Calculations on solute Zn atoms in titanium silicide Ti₅Si₃ (P6₃/mcm) (chemical potentials bounded by the elemental phases or spontaneous vacancy formation, competing compounds not considered) with PBEsol on r²SCAN geometries (remark: not checked against measurements) yield an equilibrium interstitial diffusion activation energy Q in the Ti-rich limit, measured from its lowest-energy site of 2.43 eV and an equilibrium interstitial diffusion activation energy Q in the Si-rich limit, measured from its lowest-energy site of 1.75 eV.

With r2SCAN, we obtain for solute Mo atoms in tantalum silicide TaSi₂ (P6₂22) (chemical potentials bounded by the elemental phases or spontaneous vacancy formation, competing compounds not considered) (remark: not checked against measurements) an equilibrium interstitial diffusion activation energy Q in the Ta-rich limit, measured from its lowest-energy site of 6.03 eV and an equilibrium interstitial diffusion activation energy Q in the Si-rich limit, measured from its lowest-energy site of 7.41 eV.

Calculations on dissolved Si in Nb (Im-3m) with r2SCAN (remark: this method missed its lab check) yield an equilibrium interstitial diffusion activation energy Q, measured from its lowest-energy site of 2.78 eV.

Calculations on solute Mn atoms in tantalum carbide TaC (Fm3̄m) (chemical potentials bounded by the elemental phases or spontaneous vacancy formation, competing compounds not considered) with RPBE on r²SCAN geometries (remark: not checked against measurements) yield an equilibrium interstitial diffusion activation energy Q in the Ta-rich limit, measured from its lowest-energy site of 6.25 eV and an equilibrium interstitial diffusion activation energy Q in the C-rich limit, measured from its lowest-energy site of 6.67 eV.

Calculations on dissolved Ti in MoN (Pnma) (rich limits set by the pure elements or spontaneous vacancies, ignoring other compounds) with optB86b-vdW on r²SCAN geometries (remark: not checked against measurements; the perfect host can distort, which makes this less sure; this route is in doubt) yield an equilibrium interstitial diffusion activation energy Q in the Mo-rich limit, measured from its lowest-energy site of 9.27 eV and an equilibrium interstitial diffusion activation energy Q in the N-rich limit, measured from its lowest-energy site of 10.34 eV.

Calculations on dissolved Co in Ta2N (P-31m) (rich limits set by the pure elements or spontaneous vacancies, ignoring other compounds) with optB86b-vdW on r²SCAN geometries (remark: not checked against measurements) yield an equilibrium interstitial diffusion activation energy Q in the Ta-rich limit, measured from its lowest-energy site of 2.87 eV and an equilibrium interstitial diffusion activation energy Q in the N-rich limit, measured from its lowest-energy site of 4.42 eV.

Calculations on solute Co atoms in niobium carbide NbC (Fm3̄m) (chemical potentials bounded by the elemental phases or spontaneous vacancy formation, competing compounds not considered) with optB86b-vdW on r²SCAN geometries (remark: not checked against measurements; this route is in doubt) yield an equilibrium interstitial diffusion activation energy Q in the Nb-rich limit, measured from its lowest-energy site of 3.83 eV and an equilibrium interstitial diffusion activation energy Q in the C-rich limit, measured from its lowest-energy site of 3.71 eV.

Calculations on solute W atoms in titanium nitride TiN (Fm3̄m) (chemical potentials bounded by the elemental phases or spontaneous vacancy formation, competing compounds not considered) with optB86b-vdW on r²SCAN geometries (remark: not checked against measurements) yield an equilibrium interstitial diffusion activation energy Q in the Ti-rich limit, measured from its lowest-energy site of 10.12 eV and an equilibrium interstitial diffusion activation energy Q in the N-rich limit, measured from its lowest-energy site of 12.63 eV.

Calculations on solute Co atoms in tungsten silicide WSi₂ (I4/mmm) (chemical potentials bounded by the elemental phases or spontaneous vacancy formation, competing compounds not considered) with PBEsol on r²SCAN geometries (remark: not checked against measurements; may not be converged with the cell's size; the lone guest isn't fully relaxed; this route is in doubt) yield an equilibrium interstitial diffusion activation energy Q in the W-rich limit, measured from its lowest-energy site of 4.43 eV and an equilibrium interstitial diffusion activation energy Q in the Si-rich limit, measured from its lowest-energy site of 5.64 eV.

With RPBE on r²SCAN geometries, we obtain for solute Ti atoms in nickel silicide NiSi (Pnma) (chemical potentials bounded by the elemental phases or spontaneous vacancy formation, competing compounds not considered) (remark: not checked against measurements) an equilibrium interstitial diffusion activation energy Q in the Ni-rich limit, measured from its lowest-energy site of 4.15 eV and an equilibrium interstitial diffusion activation energy Q in the Si-rich limit, measured from its lowest-energy site of 3.52 eV.

With r2SCAN, we obtain for solute Ga atoms in titanium silicide TiSi₂ (Fddd) (chemical potentials bounded by the elemental phases or spontaneous vacancy formation, competing compounds not considered) (remark: not checked against measurements) an equilibrium interstitial diffusion activation energy Q in the Ti-rich limit, measured from its lowest-energy site of 3.54 eV and an equilibrium interstitial diffusion activation energy Q in the Si-rich limit, measured from its lowest-energy site of 2.74 eV.

With PBEsol on r²SCAN geometries, we obtain for solute Ag atoms in molybdenum nitride Mo₂N (I4₁/amd) (chemical potentials bounded by the elemental phases or spontaneous vacancy formation, competing compounds not considered) (remark: not checked against measurements; the host's order may not be its lowest; the perfect host can distort, which makes this less sure; a lower, rearranged form of the interstitial may be missing; this route is in doubt) an equilibrium interstitial diffusion activation energy Q in the Mo-rich limit, measured from its lowest-energy site of 6.62 eV and an equilibrium interstitial diffusion activation energy Q in the N-rich limit, measured from its lowest-energy site of 6.92 eV.

With r2SCAN, we obtain for solute Ge atoms in cobalt silicide CoSi₂ (Fm3̄m) (chemical potentials bounded by the elemental phases or spontaneous vacancy formation, competing compounds not considered) (remark: not checked against measurements; a lower, disordered structure isn't counted; this route is in doubt) an equilibrium interstitial diffusion activation energy Q in the Co-rich limit, measured from its lowest-energy site of 4.95 eV and an equilibrium interstitial diffusion activation energy Q in the Si-rich limit, measured from its lowest-energy site of 4.34 eV.

Calculations on solute Li atoms in tungsten nitride WN (Pm3̄m) (chemical potentials bounded by the elemental phases or spontaneous vacancy formation, competing compounds not considered) with r2SCAN (remark: not checked against measurements) yield an equilibrium interstitial diffusion activation energy Q in the W-rich limit, measured from its lowest-energy site of 7.10 eV and an equilibrium interstitial diffusion activation energy Q in the N-rich limit, measured from its lowest-energy site of 7.10 eV.

Calculations on solute W atoms in titanium boride TiB₂ (P6/mmm) (chemical potentials bounded by the elemental phases or spontaneous vacancy formation, competing compounds not considered) with PBEsol on r²SCAN geometries (remark: not checked against measurements; may not be converged with the cell's size; this route is in doubt) yield an equilibrium interstitial diffusion activation energy Q in the Ti-rich limit, measured from its lowest-energy site of 12.77 eV and an equilibrium interstitial diffusion activation energy Q in the B-rich limit, measured from its lowest-energy site of 16.16 eV.

With PBEsol on r²SCAN geometries, we obtain for solute Ru atoms in vanadium nitride V₂N (P3̄1m) (chemical potentials bounded by the elemental phases or spontaneous vacancy formation, competing compounds not considered) (remark: not checked against measurements) an equilibrium interstitial diffusion activation energy Q in the V-rich limit, measured from its lowest-energy site of 4.82 eV and an equilibrium interstitial diffusion activation energy Q in the N-rich limit, measured from its lowest-energy site of 6.50 eV.

Calculations on solute Na atoms in zirconium nitride ZrN (Fm3̄m) (chemical potentials bounded by the elemental phases or spontaneous vacancy formation, competing compounds not considered) with RPBE on r²SCAN geometries (remark: not checked against measurements) yield an equilibrium interstitial diffusion activation energy Q in the Zr-rich limit, measured from its lowest-energy site of 8.28 eV and an equilibrium interstitial diffusion activation energy Q in the N-rich limit, measured from its lowest-energy site of 10.25 eV.

Calculations on dissolved Ru in Hf (P63/mmc) with optB86b-vdW on r²SCAN geometries (remark: the same calculation in r2SCAN missed its lab check; this route is in doubt) yield an equilibrium interstitial diffusion activation energy Q, measured from its lowest-energy site of 1.80 eV.

With RPBE on r²SCAN geometries, we obtain for dissolved Al in ZrB2 (P6/mmm) (rich limits set by the pure elements or spontaneous vacancies, ignoring other compounds) (remark: not checked against measurements; may not be converged with the cell's size; this route is in doubt) an equilibrium interstitial diffusion activation energy Q in the Zr-rich limit, measured from its lowest-energy site of 10.22 eV and an equilibrium interstitial diffusion activation energy Q in the B-rich limit, measured from its lowest-energy site of 11.61 eV.

With RPBE on r²SCAN geometries, we obtain for solute Al atoms in hafnium nitride HfN (Fm3̄m) (chemical potentials bounded by the elemental phases or spontaneous vacancy formation, competing compounds not considered) (remark: not checked against measurements) an equilibrium interstitial diffusion activation energy Q in the Hf-rich limit, measured from its lowest-energy site of 9.22 eV and an equilibrium interstitial diffusion activation energy Q in the N-rich limit, measured from its lowest-energy site of 9.99 eV.

Calculations on solute Si atoms in tantalum carbide Ta₂C (P3̄m1) (chemical potentials bounded by the elemental phases or spontaneous vacancy formation, competing compounds not considered) with optB86b-vdW on r²SCAN geometries (remark: not checked against measurements) yield an equilibrium interstitial diffusion activation energy Q in the Ta-rich limit, measured from its lowest-energy site of 5.06 eV and an equilibrium interstitial diffusion activation energy Q in the C-rich limit, measured from its lowest-energy site of 5.21 eV.

Calculations on solute Si atoms in tungsten carbide W₂C (P3̄1m) (chemical potentials bounded by the elemental phases or spontaneous vacancy formation, competing compounds not considered) with RPBE on r²SCAN geometries (remark: not checked against measurements) yield an equilibrium interstitial diffusion activation energy Q in the W-rich limit, measured from its lowest-energy site of 3.34 eV and an equilibrium interstitial diffusion activation energy Q in the C-rich limit, measured from its lowest-energy site of 3.39 eV.

Calculations on solute Ru atoms in molybdenum silicide MoSi₂ (I4/mmm) (chemical potentials bounded by the elemental phases or spontaneous vacancy formation, competing compounds not considered) with RPBE on r²SCAN geometries (remark: not checked against measurements; may not be converged with the cell's size; this route is in doubt) yield an equilibrium interstitial diffusion activation energy Q in the Mo-rich limit, measured from its lowest-energy site of 6.63 eV and an equilibrium interstitial diffusion activation energy Q in the Si-rich limit, measured from its lowest-energy site of 8.01 eV.

Calculations on dissolved Ru in IrO2 (P42/mnm) (rich limits set by the pure elements or spontaneous vacancies, ignoring other compounds) with RPBE on r²SCAN geometries (remark: not checked against measurements) yield an equilibrium interstitial diffusion activation energy Q in the Ir-rich limit, measured from its lowest-energy site of 5.66 eV and an equilibrium interstitial diffusion activation energy Q in the O-rich limit, measured from its lowest-energy site of 7.49 eV.